Simulation summary

HSE06 on r2SCAN geometries run on a-InGaZnO₄ at a low density of 5.53 g/cm³, In atom (neighbours O at 2.10, 2.11, 2.11, 2.19 and 2.21 Å; nearest metal Ga at 3.12 Å; 5.01 Å from the defect) at an O vacancy (charge +1; the missing O was bonded to 3 In and 1 Ga; nearest metals In at 1.7 Å, Ga at 2.0 Å, In at 2.5 Å, In at 2.5 Å and Zn at 3.3 Å) (remark: a learned potential made the glass; this form is never the stable one in HSE06) finished: site-projected s spin magnetisation (PAW sphere) = 0.005 electrons, l = 1 projected spin population in the atom's PAW augmentation sphere = 0.002 electrons, d-orbital spin population in the atom's PAW sphere = 0.001 electrons